Calculated properties

Compound & Space group & System & measured & Theory & Remark & Result \\
\hline
SiH$_{3}$BrClF & Pnma, No. 62 & - & - & r2SCAN+D3(BJ) & - & crystal density 2.147 g/cm^3; mean nearest-neighbour (NN) spacing 1.689 Å; a-axis lattice constant 9.657 Å; lattice constant b 6.857 Å; unit cell dimension c 7.730 Å; average nearest-neighbor distance at the 3-coordinate Si site 1.474 Å \\
ordered Mg$_{0.5}$Hg$_{0.5}$S$_{0.75}$Te$_{0.25}$ & Pmmm & - & - & DFT (r2SCAN) & - & crystal density 6.408 g/cm^3; mean nearest-neighbour (NN) spacing 2.711 Å; a-axis lattice constant 3.876 Å; lattice constant b 5.780 Å; unit cell dimension c 7.791 Å; average nearest-neighbor distance at the 6-coordinate Mg site 2.795 Å \\
Cu3Au-type Pt$_3$V & - & biaxially strained by +1% in the (001) plane & - & DFT (PBEsol) & - & crystal density 18.08 g/cm^3; mean nearest-neighbour (NN) spacing 2.735 Å; shortest center-to-vertex distance in the V coordination polyhedron 2.735 Å; longest V–neighbour distance in the first coordination sphere 2.763 Å; out-of-plane strain normal to (001) -1.053 % \\
Al4NP2Sb & Amm2 & Pm order with 62% unlike pairs & - & DFT (r2SCAN) & - & crystal density 3.264 g/cm^3; mean nearest-neighbour (NN) spacing 2.177 Å \\
Ag$_2$Nb & Immm & - & - & DFT (PBEsol) & - & crystal density 10.24 g/cm^3; mean nearest-neighbour (NN) spacing 2.736 Å; a-axis lattice constant 2.736 Å; lattice constant b 4.321 Å; unit cell dimension c 8.467 Å; average nearest-neighbor distance at the 12-coordinate Ag site 2.874 Å \\
GdGeRu$_2$Si & I4mm & - & - & DFT (PBEsol) & - & crystal density 9.031 g/cm^3; mean nearest-neighbour (NN) spacing 2.527 Å; a-axis lattice constant 4.175 Å; unit cell dimension c 9.709 Å; average nearest-neighbor distance at the 18-coordinate Gd site 3.249 Å \\
ordered AlP$_{0.2}$As$_{0.6}$Sb$_{0.2}$ & C222 & C2 ordering, 40% unlike pairs & - & hybrid DFT (HSE06) & - & crystal density 3.607 g/cm^3; mean nearest-neighbour (NN) spacing 2.464 Å; a-axis lattice constant 5.738 Å; lattice constant b 28.67 Å; unit cell dimension c 5.737 Å \\
ordered CsCaAs$_{0.25}$P$_{0.25}$Sb$_{0.5}$ & Ama2 & - & - & DFT (r2SCAN) & - & crystal density 3.590 g/cm^3; mean nearest-neighbour (NN) spacing 3.278 Å; a-axis lattice constant 10.61 Å; lattice constant b 10.61 Å; unit cell dimension c 17.13 Å \\
CuInO$_3$Zn & P3m1 & - & - & r2SCAN+D3(BJ) & - & crystal density 7.245 g/cm^3; mean nearest-neighbour (NN) spacing 2.148 Å; a-axis lattice constant 3.191 Å; unit cell dimension c 7.582 Å; average nearest-neighbor distance at the 6-coordinate In site 2.197 Å \\
OsPbSn & Ima2 & - & - & DFT (PBEsol) & - & crystal density 13.95 g/cm^3; mean nearest-neighbour (NN) spacing 2.820 Å; a-axis lattice constant 5.695 Å; lattice constant b 6.580 Å; unit cell dimension c 6.557 Å; average nearest-neighbor distance at the 10-coordinate Os site 2.849 Å \\
SiTaV & P$\bar{6}$2m & - & - & DFT (r2SCAN) & - & crystal density 9.791 g/cm^3; mean nearest-neighbour (NN) spacing 2.518 Å; a-axis lattice constant 6.695 Å; unit cell dimension c 3.408 Å; average nearest-neighbor distance at the 4-coordinate V site 2.473 Å \\
AlCo$_2$Ta & Fm$\bar{3}$m & biaxially strained by +1% in the (110) plane & - & DFT (PBEsol) & - & crystal density 10.47 g/cm^3; mean nearest-neighbour (NN) spacing 2.544 Å; shortest center-to-vertex distance in the Co coordination polyhedron 2.543 Å; longest Co–neighbour distance in the first coordination sphere 2.577 Å; out-of-plane strain normal to (110) -0.738 % \\
AsCa$_2$N$_3$ & Cmc2$_1$ & - & - & hybrid DFT (HSE06) & - & crystal density 3.616 g/cm^3; mean nearest-neighbour (NN) spacing 1.984 Å; a-axis lattice constant 11.11 Å; lattice constant b 6.417 Å; unit cell dimension c 5.080 Å; average nearest-neighbor distance at the 4-coordinate Ca site 2.415 Å \\
Pt$_2$ScY & P4/mmm & - & - & DFT (r2SCAN) & - & crystal density 11.21 g/cm^3; mean nearest-neighbour (NN) spacing 2.889 Å; a-axis lattice constant 3.357 Å; unit cell dimension c 6.889 Å; average nearest-neighbor distance at the 8-coordinate Sc site 2.842 Å \\
ordered In$_{0.8}$Ga$_{0.2}$N & I$\bar{4}$ & - & - & DFT (r2SCAN) & - & crystal density 6.763 g/cm^3; mean nearest-neighbour (NN) spacing 2.060 Å; a-axis lattice constant 7.743 Å; unit cell dimension c 4.907 Å; average nearest-neighbor distance at the 4-coordinate N site 2.125 Å \\
ordered Al$_{0.5}$In$_{0.5}$N & P2$_1$/m & - & - & r2SCAN+D3(BJ) & - & crystal density 4.406 g/cm^3; mean nearest-neighbour (NN) spacing 1.896 Å; a-axis lattice constant 5.273 Å; lattice constant b 2.958 Å; unit cell dimension c 8.382 Å; interaxial angle β in the conventional cell 101.8 degrees \\
ClF$_3$Ti & Pm$\bar{3}$m & - & - & DFT (r2SCAN) & - & crystal density 3.728 g/cm^3; mean nearest-neighbour (NN) spacing 2.149 Å; a-axis lattice constant 3.968 Å; average nearest-neighbor distance at the 6-coordinate Ti site 1.984 Å \\
AlIn$_5$P$_3$Sb$_3$ & P3m1 & - & - & DFT (r2SCAN) & - & crystal density 4.994 g/cm^3; mean nearest-neighbour (NN) spacing 2.584 Å; a-axis lattice constant 4.359 Å; unit cell dimension c 21.40 Å; average nearest-neighbor distance at the 4-coordinate Al site 2.594 Å \\
Cs$_3$FeSe$_4$ & I4/mmm & - & - & hybrid DFT (HSE06) & not the ground state & crystal density 3.909 g/cm^3; mean nearest-neighbour (NN) spacing 2.855 Å; a-axis lattice constant 8.309 Å; unit cell dimension c 9.480 Å; mean first-shell distance at the Se site 2.329 Å \\
AlAs$_2$B$_3$N$_2$ & Pm & - & - & DFT (r2SCAN) & - & crystal density 4.480 g/cm^3; mean nearest-neighbour (NN) spacing 1.734 Å; a-axis lattice constant 5.167 Å; lattice constant b 3.136 Å; unit cell dimension c 5.428 Å; interaxial angle β in the conventional cell 90.45 degrees \\
CuGa3 & Cmmm & - & - & DFT (PBEsol) & - & crystal density 7.261 g/cm^3; mean nearest-neighbour (NN) spacing 2.614 Å; a-axis lattice constant 5.228 Å; lattice constant b 7.637 Å; unit cell dimension c 3.124 Å; average nearest-neighbor distance at the 12-coordinate Cu site 2.817 Å \\
Ag$_2$AlAuSc$_4$ & R$\bar{3}$m & - & - & DFT (r2SCAN) & - & crystal density 6.526 g/cm^3; mean nearest-neighbour (NN) spacing 2.886 Å; a-axis lattice constant 4.810 Å; unit cell dimension c 23.60 Å; average nearest-neighbor distance at the 8-coordinate Au site 2.913 Å \\
Ag$_3$Au$_4$Mn$_2$ & C2/m & - & - & DFT (r2SCAN) & - & crystal density 13.31 g/cm^3; mean nearest-neighbour (NN) spacing 2.829 Å; a-axis lattice constant 9.025 Å; lattice constant b 4.035 Å; unit cell dimension c 8.735 Å; interaxial angle β in the conventional cell 106.6 degrees \\
HfZrRh4 & F-43m & - & - & DFT (r2SCAN) & - & crystal density 11.60 g/cm^3; mean nearest-neighbour (NN) spacing 2.728 Å; a-axis lattice constant 7.307 Å; average nearest-neighbor distance at the 6-coordinate Rh site 2.583 Å \\
D019 Fe$_3$Ge & - & - & a = 5.19, c = 4.22 Å (hexagonal D0_19 (ε)) & DFT (PBEsol) & - & crystal density 8.685 g/cm^3; mean nearest-neighbour (NN) spacing 2.480 Å; a-axis lattice constant 5.058 Å; unit cell dimension c 4.145 Å; average nearest-neighbor distance at the 12-coordinate Ge site 2.543 Å \\
BrN$_3$O$_3$Os & P6$_3$mc & - & - & HSE06+D3 & - & crystal density 3.789 g/cm^3; mean nearest-neighbour (NN) spacing 1.407 Å; a-axis lattice constant 7.574 Å; unit cell dimension c 6.355 Å; average nearest-neighbor distance at the 3-coordinate Os site 1.795 Å \\
Li$_2$PbO$_3$ (lithium metaplumbate) & Cmc2$_1$ & - & - & DFT (PBEsol) & - & crystal density 5.967 g/cm^3; mean nearest-neighbour (NN) spacing 1.971 Å; a-axis lattice constant 10.25 Å; lattice constant b 5.632 Å; unit cell dimension c 5.189 Å; average nearest-neighbor distance at the 4-coordinate Pb site 2.094 Å \\
B$_2$N$_3$P$_3$Sb$_4$ & P3m1 & - & - & rVV10 & - & crystal density 4.901 g/cm^3; mean nearest-neighbour (NN) spacing 2.180 Å; a-axis lattice constant 3.470 Å; unit cell dimension c 20.91 Å; mean first-shell distance at the B site 2.156 Å \\
Nb$_2$GaC (niobium gallium carbide) & R$\bar{3}$m & - & Nb2GaC (P63/mmc): density = 7.73 g/cm³ & DFT (r2SCAN) & - & crystal density 7.609 g/cm^3; mean nearest-neighbour (NN) spacing 2.347 Å; a-axis lattice constant 3.149 Å; unit cell dimension c 20.39 Å; average nearest-neighbor distance at the 3-coordinate Nb site 2.178 Å \\
Al$_4$Gd$_2$PdSi$_2$ & I4/mmm & - & - & DFT (PBEsol) & - & crystal density 5.790 g/cm^3; mean nearest-neighbour (NN) spacing 2.646 Å; a-axis lattice constant 4.161 Å; unit cell dimension c 19.38 Å; average nearest-neighbor distance at the 8-coordinate Pd site 2.507 Å \\
Be$_2$Hg$_3$SSe$_4$ & I$\bar{4}$m2 & - & - & DFT (PBEsol) & - & crystal density 7.014 g/cm^3; mean nearest-neighbour (NN) spacing 2.435 Å; a-axis lattice constant 3.920 Å; unit cell dimension c 29.81 Å; average nearest-neighbor distance at the 4-coordinate Hg site 2.628 Å \\
Au$_3$GaMn & P2$_1$/m & - & - & DFT (r2SCAN) & - & crystal density 14.27 g/cm^3; mean nearest-neighbour (NN) spacing 2.754 Å; a-axis lattice constant 4.830 Å; lattice constant b 4.774 Å; unit cell dimension c 7.601 Å; interaxial angle β in the conventional cell 108.1 degrees \\